Calculated properties

Compound & Space group & Case & Functional & Cell volume per atom [A^3/atom] \\
\hline
TaVN2 & P-6 & -0.75% uniaxial strain along [1-100] & PET-OMAD-S (machine-learned potential) & 10.1 \\